First-principles data

HSE06 on r2SCAN+rVV10 geometries gives Gd/Nb co-substituted Pca2₁ ZrO2 (Gd on 3.12% of cation sites, Nb on 3.12% of cation sites) (stress-free, one quasi-random Zr30GdNbO64 cell) (remark: not checked against measurements; 4f levels left out) a computed bandgap energy (counting any defect levels) of 4.66 eV.
DFT (PBEsol) predicts that Hf0.5Zr0.5O2:Ba (Pca2₁, 3.12% cation-site substitution, 1.56% of O sites vacant for charge balance) ((111) film at -2% biaxial strain, one quasi-random Zr16Hf15BaO63 cell) (remark: not checked against measurements) has a computed bandgap energy (counting any defect levels) of 3.79 eV.